| compound | symmetry | theory | density [g/cm³] | energy above competing phases [meV/atom] | cohesive energy [eV/atom] |
|---|---|---|---|---|---|
| TaSeO$_{3}$F$_{3}$ | R$\bar{3}$, #148 | r2SCAN+rVV10 | 5.36 | 46 | 5.14 |